{"formula": "splitting of Co acetylacetonate, Co(acac)*, into Co* and acac* on Co/Si-terminated CoSi2(110)", "case": "acac: acetylacetonate", "xc": "rev-vdW-DF2", "remark": "this method puts whole depositions too far uphill", "reaction energy (each species adsorbed separately) [eV]": -0.72}
{"formula": "LiF(100)", "case": "ligand transfer F* + Si(CH3)3(OCH3) → OCH3* + SiF(CH3)3, which hands OCH3 to a top Li atom (originally bonded to 5 F), 1.18 nm² cell", "xc": "rev-vdW-DF2//r2SCAN+rVV10", "remark": "not checked against measurements; a surface atom is also pulled from its site; the product has a lower form", "reaction energy (from the separated reactants to the separated products) [eV]": 2.40, "desorption energy of the gaseous product [eV]": 0.93}
{"formula": "the reaction NH3* → NH2* + H* on Ir(111) precovered with 7.8 Cl per nm²", "case": "1.03 nm² cell", "xc": "rev-vdW-DF2", "remark": "not checked against measurements; the layer rearranges into a higher form than its reference, and a lower one may exist; the search may have missed a lower arrangement of the layer", "reaction energy (each species adsorbed separately) [eV]": 1.44}
{"formula": "the reaction Rh(CH2CHCH2)2* + O* → Rh(CH2CHCH2)* + CH2CH(CH2)O* on Rh(100)", "xc": "RPBE//rev-vdW-DF2", "remark": "this method puts whole depositions too far uphill", "reaction energy (each species adsorbed separately) [eV]": 0.45}
{"formula": "elementary step Me-amd_ads + CH3OH_ads → HMe-amd_ads + CH3O_ads on the (0001) facet of Co", "case": "HMe-amd: N,N'-dimethylacetamidine, Me-amd: N,N'-dimethylacetamidinate", "xc": "optB88-vdW//rev-vdW-DF2", "remark": "not checked against measurements", "reaction energy (each species adsorbed separately) [eV]": -0.35}
{"formula": "SiH2Cl–H bond-breaking step SiH3Cl* → SiH2Cl* + H* on Si-terminated t-MoSi2(112) with 4.0 N(CH3)2 nm⁻² preadsorbed", "case": "1.24 nm² cell", "xc": "rev-vdW-DF2", "remark": "not checked against measurements", "reaction energy (each species adsorbed separately) [eV]": -0.49}
{"formula": "CH3CH2OH(a) → CH3CHOH(a) + H(a) on the Mo(110) surface with a preadsorbed oxygen density of 10.7 atoms/nm²", "case": "1.12 nm² cell", "xc": "RPBE//rev-vdW-DF2", "remark": "not checked against measurements; the layer rearranges into a lower form than its reference; the layer has a lower arrangement that the search missed", "reaction energy (each species adsorbed separately) [eV]": 0.42}
{"formula": "decomposition of SiH4* to SiH3* + H* over silicon-terminated NbSi2(10-12) with preadsorbed iodine (5.2 atoms/nm²)", "case": "1.53 nm² cell", "xc": "r2SCAN+rVV10//rev-vdW-DF2", "remark": "not checked against measurements; the layer rearranges into a higher form than its reference, and a lower one may exist; an adsorbed state may be short-lived", "reaction energy (each species adsorbed separately) [eV]": -0.58}
{"formula": "β-Si3N4(0001) with 6.0 Cl and 6.0 NH per nm²", "case": "etch step (*N)2(*NH)SiCl + HF(g) + NH3(g) → (*N)2SiClF + *NH2 + NH3(g) (HF breaking the Si-N back bond (to *NH), with NH3 as the proton's relay), 1.50 nm² cell", "xc": "rev-vdW-DF2//r2SCAN+rVV10", "remark": "not checked against measurements; other bonds change too; the path runs on past a lower adduct", "reaction energy (from the separated reactants to the separated products) [eV]": 1.25, "reaction energy (from the separated reactants to the adsorbed products, before desorption) [eV]": 1.05, "desorption energy of the gaseous product [eV]": 0.20}
{"formula": "elementary step NH3(ads) + Br(ads) → NH2(ads) + HBr(ads) on the Si-terminated (110) surface of Mo5Si3", "xc": "RPBE//rev-vdW-DF2", "remark": "not checked against measurements", "reaction energy (each species adsorbed separately) [eV]": 1.07}
{"formula": "CH3CCHC(ads) → CH2CCHC(ads) + H(ads) on RuAl(110) with mixed Al/Ru termination", "xc": "optB88-vdW//rev-vdW-DF2", "remark": "not checked against measurements", "reaction energy (each species adsorbed separately) [eV]": -0.11}
{"formula": "a-TiO2", "case": "reaction Ti-O + HCl → Ti-Cl + H-O of one molecule with one Ti-O bond, at one 2.03 Å bond picked as typical, with the attacked Ti bonded to 6 O, and the leaving O to 3 Ti at angles of 107° and 118° to the bond", "xc": "PBE0-D3(BJ) on r2SCAN+rVV10 geometries", "remark": "the same calculation in r2SCAN+rVV10 missed its lab check on reaction energies; a learned potential made the glass; other bonds change too; the search is unsure in glasses with a metal; the molecule splits at another bond first", "reaction energy (from the free gas and the empty glass, negative if favourable) [eV]": 1.19}
{"formula": "clean Ge(001)-(2×1) apart from the reaction site", "case": "reaction SiCl3* → SiCl2* + Cl* (decomposition of an adsorbed fragment; the group's Cl moves to a surface Ge atom that is two bonds from its site, and its Si atom bonds to a surface Ge atom that is two bonds from its site) at the two atoms of one dimer (Ge-SiCl3 and Ge-Cl), 2.56 nm² cell", "xc": "rev-vdW-DF2//r2SCAN+rVV10", "remark": "not checked against measurements; a state with two lone dangling bonds may have a lower, spin-polarized form", "reaction energy [eV]": 0.65}
{"formula": "fluorinated silica glass (SiOF) at 7 at.% F (simulated as Si36F8O68)", "case": "reaction Si-O + H2S → Si-SH + H-O of one molecule with one Si-O bond, at one 1.62 Å bond picked for a low transition state, with the attacked Si bonded to 1 F and 3 O, and the leaving O to 2 Si at an angle of 122° to the bond", "xc": "r2SCAN+rVV10", "remark": "this method missed its lab check on reaction energies; the glass is a bond-switching model", "reaction energy (from the free gas and the empty glass, negative if favourable) [eV]": 0.63}
{"formula": "hydroxyl-covered (0001) face of hexagonal La2O3 with an areal density of 10.0 OH nm⁻²", "case": "reaction O-H* + O-Zr(NMe2)3* → (O)2Zr(NMe2)2* + HNMe2 (later ligand exchange; following O-H* + Zr(NMe2)4 → O-Zr(NMe2)3* + HNMe2; the grafted Zr is bonded to one O and two OH of the surface), 1.20 nm² cell", "xc": "r2SCAN+rVV10", "remark": "not checked against measurements", "reaction energy (to the separated products) [eV]": 0.25, "reaction energy (to the adsorbed products, before desorption) [eV]": -0.47, "desorption energy of the gaseous product [eV]": 0.72}
{"formula": "hydrogen transfer from cyclo[CCHCHCHCH]* to the mixed Si–Ti-terminated C54-TiSi2(131) surface (axes a < b < c), giving cyclo[CCCHCHCH]* + H*", "xc": "optB88-vdW//rev-vdW-DF2", "remark": "not checked against measurements", "reaction energy (each species adsorbed separately) [eV]": 0.09}